RbGaSb4 (Pnma), temperature: 300
functional: r2SCAN+rVV10
r2SCAN BTE lattice thermal conductivity along c at 300 K: 0.76 W/(m K)

MgCdSb2 (P21/c), temperature: 300
functional: r2SCAN+rVV10
r2SCAN BTE lattice thermal conductivity along c at 300 K: 1.67 W/(m K)

CuTa3O8 (Ibam), temperature: 300
functional: r²SCAN
r2SCAN BTE lattice thermal conductivity along c at 300 K: 3.51 W/(m K)

TlSbSe2 (P21/c), temperature: 300
functional: r2SCAN+rVV10
r2SCAN BTE lattice thermal conductivity along c at 300 K: 0.41 W/(m K)